Calculated properties

formula & system & functional & remark & result \\
\hline
α-quartz SiO2(0001) with 9.7 geminal silanols per nm² & surface O atom (bonded to Si, and to Hf of the adsorbate; accepting an H bond from O; 0.3 Å above the adsorbate-free surface's top heavy atom) beside reacted Hf(NEtMe)4 (turned into C12H33HfN4 (with H from the slab, on O)), coverage 0.70 per nm² & r²SCAN on r²SCAN+rVV10 geometries & other products may be lower & ground-state Bader charge of O -1.53 e; final-state partial charge on O from Bader analysis, including the charge of the core hole -0.87 e \\
unpassivated a-HfO₂ slab without adsorbates & reaction [C2H6N]* + MoO2Cl2 → Cl* + [C2H6N]MoO2Cl at a full inhibitor layer of (dimethylamino)trimethylsilane (bound by SiMe3(NMe2) → SiC3H9* + C2H6N*; 0.8 per nm²), 1.19 nm² cell, gas at 10 Pa & transition-state theory on r²SCAN+rVV10 & not checked against measurements; from a constrained structure, not a true saddle; in the adsorbed product the ligand only bridges to the surface; one patch of a glass that a learned potential made; with estimated vibrations & log10(k_rev/s⁻¹) at 400 °C 9.9 \\
surface-bound Al(C₂H₅)₂(CH₃) on aluminum-terminated Al₃Ta(110) & - & rev-vdW-DF2 & - & shortest Al(adsorbate)–Al(surface) bond length 2.61 Å; minimum adsorbate–surface Al–Ta distance 2.79 Å; minimum adsorbate–surface C–Al distance 2.13 Å; max. Al-C bond length (adsorbate) 2.44 Å; longest intra-adsorbate C-C bond length 1.54 Å \\
scission of surface-bound Ru(CH₂CHCHCH₂)(CO)₃ into surface-bound Ru(CH₂CHCHCH₂)(CO)₂ and CO on Ru(0001) & - & rev-vdW-DF2 & - & Ru-C bond length in the transition state (breaking bond) 2.83 Å; transition-state imaginary-mode wavenumber with immobile slab atoms, sign dropped 159 cm⁻¹; net atomic Bader charges summed over the adsorbate in the transition state -1.19 e; ZPE correction to Ea,fwd -0.06 eV \\
the reaction CH2NH* → CH2* + NH* on Cu(111) & - & optB88-vdW//rev-vdW-DF2 & the same calculation in rev-vdW-DF2 missed its lab check & activation barrier relative to the adsorbed reactant 1.63 eV; energy of the activated complex relative to the reactant in the gas phase 0.86 eV \\
La-doped t-ZrO₂ (P42/nmc, 6.25% cation substitution, 1.56% of O sites vacant for charge compensation, dopants filling successive cation planes normal to the polar-phase c axis) & stress-free, Zr30La2O63 cell & LDA & not checked against measurements & ⟨ε∞⟩ 5.55 \\
formation of PH₃ and GaCl₂(OH)(H₂O) from H₂O and GaCl₂(PH₂)(H₂O) in aqueous solution & undissociated molecules at 1 mol/L in pure water, no explicit solvent & PBE0-D3(BJ)/SMD//B3LYP-D4 & checked against only a few measurements & Gibbs free energy of reaction at 25 °C -0.9 kJ/mol \\
bond scission of adsorbed SiHCl₃ that gives SiCl₃* and H* on tungsten (110) & - & harmonic transition-state theory on r²SCAN+rVV10//rev-vdW-DF2 & the same calculation in rev-vdW-DF2 missed its lab check on barriers; it probably has a faster way to split; the saddle is mainly another motion than the bond's breaking & log10 k_fwd (s⁻¹) at 200 °C 10.2; log10 k_fwd (s⁻¹) at 300 °C 10.6; log10 k_fwd (s⁻¹) at 400 °C 10.8; log10 kb (s⁻¹ per site, unit coverages) at 300 °C -9.8; base-10 logarithm of the reactive sticking coefficient at 300 °C -0.1 \\